Compound  Space group  Functional  Remark  Mean electron mass [electron masses]
KLiO2Pd  #12  TPSS  -  1.43
Br6GaLuRb2  #148  HSE06 hybrid DFT  -  0.65
MgO4Sc2  #74  HSE06 hybrid DFT  -  0.94
calcium metatantalate  #123  DFT (PBEsol)  doubtful  0.41
Ba4BrSbSe2  #139  optB88-vdW  doubtful  0.36
CsF6Fe  #166  HSE06 hybrid DFT  -  3.13
La2NbAsO8  I-4m2  WC  -  0.88
F6GeHg  #148  AM05  -  0.52
Cs3HO4Se  #215  AM05  -  0.79
GeMoO8Sc2  #82  r2SCAN meta-GGA  -  2.38
As2CSr  #166  r2SCAN meta-GGA  doubtful  0.29
lanthanum scandate  #187  TASK  -  0.56
Ba2FeSbO6  Fm-3m  HSE06 hybrid DFT  not the ground state  0.58
Ba2HfSe4  #139  mBEEF  -  0.26
CoIr3Sb4Se4  #146  BLYP+U  -  0.48
lithium thiogallate  #122  DFT (PBEsol)  -  0.33
I2K2NaORb  #107  rSCAN  -  0.35
YRhTe  F-43m  r2SCAN meta-GGA  -  0.14
Ca3O5Pb  #215  DFT (PBEsol)  -  0.33
PdPtSi2TiZr  #24  MS1  doubtful  1.24
K2O6SnTe  #146  DFT (PBEsol)  -  0.47
S5SeSnZr2  #156  HLE16  -  0.82
CsMgNaO2  #15  r2SCAN-L  -  0.36
Ti2Sn2TeS3Se4  P1  r2SCAN meta-GGA  -  0.63